InGaZnO₄ (amorphous), O atom (neighbours Zn at 1.96 Å (which has 4 O), Zn at 2.03 Å (4 O), In at 2.19 Å (6 O), In at 2.23 Å (6 O); 2.58 Å from the defect) at an O vacancy (charge +2; the missing O was bonded to 1 Ga and 2 Zn; nearest metals Zn at 2.2 Å, Ga at 2.5 Å, Zn at 2.8 Å, Ga at 3.1 Å and Ga at 3.5 Å); r²SCAN with half a core hole (remark: such values missed their lab check; a learned potential made the glass); O K-edge absorption onset shift relative to the same atom without the defect 0.28 eV; O K-edge XANES centroid shift (same atom, with defect minus without) -0.31 eV
amorphous In-Zn oxide (In:Zn = 1:1), O atom (neighbours Zn at 1.91 Å (which has 4 O), Zn at 1.93 Å (3 O), In at 2.19 Å (5 O), In at 2.41 Å (6 O); 3.43 Å from the defect) at an O vacancy (charge +2; the missing O was bonded to 2 In and 1 Zn; nearest metals In at 2.0 Å, In at 2.1 Å, Zn at 2.8 Å, Zn at 3.3 Å and Zn at 3.5 Å); r²SCAN with a full core hole (remark: such values missed their lab check; a learned potential made the glass); O K-edge absorption onset shift relative to the same atom without the defect 0.23 eV; O K-edge XANES centroid shift (same atom, with defect minus without) 0.27 eV
amorphous In-Zn oxide (In:Zn = 1:3), O atom (of a hydroxyl; neighbours Zn at 1.94 Å (which has 4 O), Zn at 1.97 Å (4 O), Zn at 2.09 Å (4 O); H at 1.015 Å; 1.02 Å from the defect) at interstitial H (charge +1; as a hydroxyl; nearest metals Zn at 2.4 Å, Zn at 2.5 Å, Zn at 2.5 Å, Zn at 2.5 Å and In at 2.6 Å); r²SCAN with a full core hole (remark: such values missed their lab check; a learned potential made the glass); O K-edge absorption onset shift relative to the same atom without the defect 1.81 eV; O K-edge XANES centroid shift (same atom, with defect minus without) 1.19 eV
amorphous 10:1:1 indium-gallium-zinc oxide, O atom (of a hydroxyl; neighbours In at 2.07 Å (which has 6 O), In at 2.26 Å (6 O); H at 0.984 Å; 0.98 Å from the defect) at interstitial H (charge +1; as a hydroxyl; nearest metals Ga at 2.4 Å, In at 2.6 Å, In at 2.9 Å, In at 3.1 Å and In at 3.3 Å); r²SCAN with half a core hole (remark: such values missed their lab check; a learned potential made the glass; includes a lasting rearrangement of the glass); O K-edge absorption onset shift relative to the same atom without the defect 2.35 eV; O K-edge XANES centroid shift (same atom, with defect minus without) 1.64 eV
amorphous 1:3:6 indium-gallium-zinc oxide, O atom (neighbours Ga at 1.86 Å (which has 4 O), Zn at 1.95 Å (4 O), Zn at 2.00 Å (3 O), Zn at 2.24 Å (4 O); 2.69 Å from the defect) at an O vacancy (charge 0; the missing O was bonded to 4 Zn; nearest metals Zn at 1.6 Å, Zn at 1.7 Å, Zn at 1.8 Å, Zn at 1.9 Å and Zn at 2.7 Å); LAK with a full core hole on r²SCAN geometries (remark: such values missed their lab check; a learned potential made the glass); O K-edge absorption onset shift relative to the same atom without the defect -0.38 eV; O K-edge XANES centroid shift (same atom, with defect minus without) 0.01 eV
amorphous 4:1:1 indium-gallium-zinc oxide, O atom (neighbours In at 2.03 Å (which has 4 O), In at 2.14 Å (4 O), In at 2.17 Å (6 O); 2.0 Å from the defect) at an O vacancy (charge +2; the missing O was bonded to 4 In; nearest metals In at 2.2 Å, In at 2.2 Å, In at 2.7 Å, In at 3.4 Å and In at 3.7 Å); LAK with a full core hole on r²SCAN geometries (remark: such values missed their lab check; a learned potential made the glass; includes a lasting rearrangement of the glass); O K-edge absorption onset shift relative to the same atom without the defect 0.03 eV; O K-edge XANES centroid shift (same atom, with defect minus without) -0.29 eV
amorphous In-Ga oxide (In:Ga = 3:1), O atom (of those within 4 Å) whose 1s level changes most at an O vacancy (charge +2); r²SCAN with half a core hole (remark: such values missed their lab check; a learned potential made the glass; some sites include a lasting rearrangement of the glass); O K-edge XANES onset energy shift with respect to the same atom in the defect-free host, averaged over the 5 sites where the absorber is bonded to 2 In and 1 Ga -0.22 eV; O K-edge XANES onset energy shift with respect to the same atom in the defect-free host, averaged over the 4 sites where the absorber is bonded to 3 In and 1 Ga -0.06 eV; shift of the onset of the O K-edge absorption (relative to the same atom without the defect, mean over the 4 sites where it's bonded to 4 In) -0.16 eV; 16-site average of the O K-edge NEXAFS centroid shift with respect to the same atom in the defect-free cell -0.12 eV; O K-edge XANES centroid shift vs. the same atom without the defect (min of 16 sites) -0.45 eV; O K-edge absorption centroid shift relative to the same atom without the defect, maximum over 16 sites 0.35 eV
amorphous 2:1:2 indium-gallium-zinc oxide, O atom (neighbours Ga at 1.78 Å (which has 4 O), Ga at 1.85 Å (4 O), In at 2.16 Å (6 O); 2.92 Å from the defect) at an O vacancy (charge +2; the missing O was bonded to 1 In and 2 Ga; nearest metals Ga at 2.6 Å, In at 2.7 Å, Ga at 2.8 Å, Zn at 3.3 Å and Ga at 3.3 Å); r²SCAN with half a core hole (remark: such values missed their lab check; a learned potential made the glass); O K-edge absorption onset shift relative to the same atom without the defect -0.41 eV; O K-edge XANES centroid shift (same atom, with defect minus without) -0.20 eV